First-principles data

* clean W(110) surface, reaction WCl5 → WCl4* + Cl* at a full inhibitor layer of bis(dimethylamino)dimethylsilane (bound by SiMe2(NMe2)2 → SiC4H12N* + C2H6N*; 1.3 per nm²), 1.48 nm² cell, gas at 10 Pa: transition-state theory on r²SCAN+rVV10 (remark: not checked against measurements; from a constrained structure, not a true saddle; the rate leaves out the wait in a deeper state, so may be far too fast; the top may be a constrained point on the way into the layer; with estimated vibrations) log10 of the reverse rate constant in s⁻¹ (400 °C) -4.8, log10 of the reaction probability per collision (400 °C) 0.0
* bare Ru(0001), reaction CH3S* → CH3* + S* at a full inhibitor layer of methanethiol (bound by MeSH → CH3S* + ½ H2; 6.3 per nm²), 1.57 nm² cell: transition-state theory on optB88-vdW//r²SCAN+rVV10 (remark: r2SCAN+rVV10 missed its lab check on layers' densities and losses; the products may lie far above their lowest places) log10 of the reverse rate constant in s⁻¹ (250 °C) 6.4